Computed values

At the DFT (r2SCAN) level, orthorhombic Sr2NiSn6 [Amm2] shows a D(EF) of 0.39 per eV per atom.
At the DFT (r2SCAN) level, tetragonal NaBeAsO4 [I-4] shows an elastic constant C16 of -5.9 GPa.
At the DFT (r2SCAN) level, HfNbGeC [P-3m1] shows an elastic constant C11 of 294 GPa, an elastic constant C12 of 116 GPa, an elastic constant C13 of 132 GPa, an elastic constant C33 of 304 GPa, an elastic constant C44 of 146 GPa and an elastic constant C14 of -1.1 GPa.
At the DFT (r2SCAN) level, tetragonal V4ReRu [P4/mmm] shows a main component Vzz of the EFG tensor at Re of -0.46 ×10²¹ V/m², an EFG asymmetry parameter η at the Re site of 0.00, a magnitude of CQ(Re) of 21.4 MHz, a frequency of the uppermost Re NQR line of 6.42 MHz, a main component Vzz of the EFG tensor at Ru of -3.55 ×10²¹ V/m² and an EFG asymmetry parameter η at the Ru site of 0.00.
According to r2SCAN+rVV10, hexagonal Y5Sb3 [P6_3/mcm] has a main component Vzz of the EFG tensor at Sb of 6.68 ×10²¹ V/m², an EFG asymmetry parameter η at the Sb site of 0.18, a magnitude of CQ(Sb) of 87.7 MHz and a frequency of the uppermost Sb NQR line of 26.1 MHz.
According to DFT (r2SCAN), rhombohedral Ba2CaPt9 [R-3m] has an optical reflectivity R at 450 nm of 52 %, an optical reflectivity R at 550 nm of 56 %, an optical reflectivity R at 633 nm of 60 % and an optical reflectivity R at 650 nm of 60 %.
According to r2SCAN+rVV10 shifted to the HSE06 gap, orthorhombic LiBaPuTe3 [Cmcm] has an a-axis refractive index at 589 nm of 2.86, an index of refraction for b-polarized light (589 nm) of 2.64 and a refractive index along the c axis at 589 nm of 2.69.
According to r2SCAN+U shifted to the HSE06 gap, monoclinic Ca2MnAl2Si3O13 [P2_1/m] has an index of refraction for b-polarized light (589 nm) of 1.83, a refractive index at 589 nm at 7° to the c axis of 1.85 and a n (λ = 589 nm, E nearly ⊥ bc) of 1.90.
At the r2SCAN+rVV10 level, CoAuSb6 [C2/m] shows a D(EF) of 0.53 per eV per atom.
At the DFT (r2SCAN) level, trigonal Cr6C2N [P-31m] shows a maximum sphere-projected spin moment of 1.67 μ_B.
At the DFT (r2SCAN) level, tetragonal LuNi4P2 [P4_2/mnm] shows an electron occupation of the 5d subshell per lutetium atom of 2.6, an electron occupation of the 4f subshell per lutetium atom of 14, an occupied Lu 4f band centre relative to EF of -4.76 eV, an electron occupation of the 3d subshell per nickel atom of 8.8, an occupied Ni 3d band centre relative to EF of -2.26 eV and an electron occupation of the 3p subshell per phosphorus atom of 3.8.
According to DFT (r2SCAN), tetragonal Zr4RhCu [I422] has a Drude plasma frequency of 2.77 eV, a Fermi velocity vF (rms) of 2.26 ×10⁵ m/s, a ρ0λ product of 15.9 ×10⁻¹⁶ Ω m², an ωp,min of 2.74 eV, a maximum Drude plasma frequency of 2.82 eV and a ρ0λ along the best axis of 14.7 ×10⁻¹⁶ Ω m².